[DFT (r2SCAN)] amorphous Ga-Zn-O with Ga:Zn = 1:2, O atom (bonded to 1 Ga and 2 Zn; 2.85 Å from the defect) at an O vacancy holding one H (charge -1; as H on metal; the missing O was bonded to 4 Zn; nearest metals Zn at 1.8 Å, Zn at 1.8 Å, Zn at 2.0 Å, Zn at 2.2 Å and Ga at 3.1 Å) (remark: not checked against measurements; a learned potential made the glass; it may ionize in a larger cell; metals trap two of the electrons, and in HSE06 such forms are almost never as stable as charge +1; without the cell's charged background, about 0.2 eV higher per unit of positive charge; with the core hole its sign may differ): O 1s XPS binding energy shift (initial-state approximation) referenced to the mean of all O sites in the defect-free film = -0.56 eV, change in the atom's initial-state O 1s binding energy on introducing the defect = -0.15 eV